Simulation summary

HSE06 predicts that the (110) surface of tetragonal Ba3P2 (tribarium diphosphide) in I-42d (a half layer of P termination above Ba, from the bulk band edges) has an ionization potential (IP) of 3.25 eV.